otherwise H-covered Si(001)-2×1 with rebonded SB steps, reaction H2Se(g) → SeH* + H* (dissociative adsorption) at two neighbouring rebonded atoms at a step's foot (bare Si and bare Si), 4.73 nm² cell by transition-state theory on HSE06-D3(BJ)//r2SCAN+rVV10 (remark: r2SCAN+rVV10 missed its lab check on barriers) → log10(rate/s⁻¹) per free site from the gas at 1 Torr, 600 °C 4.5, log10(rate/s⁻¹) per free site from the gas at 1 Torr, 800 °C 4.2, log10(rate/s⁻¹) per free site from the gas at 1 Torr, 1000 °C 4.1, log k (base 10, s⁻¹) referenced to the adsorbed state, T = 400 °C 11.5, log k (base 10, s⁻¹) referenced to the adsorbed state, T = 600 °C 11.6, log k (base 10, s⁻¹) referenced to the adsorbed state, T = 800 °C 11.6